Computed values

crystal & symmetry & functional & remark & energy of formation [eV/atom] & lab value \\
\hline
BNi3 & Pnma & r2SCAN & - & -0.25 & formation enthalpy -88.9 kJ/mol (orthorhombic, 298 K) \\
S3TeW2 & Imm2 & PBE & doubtful: it includes the strain energy of another functional's geometry & -0.64 & - \\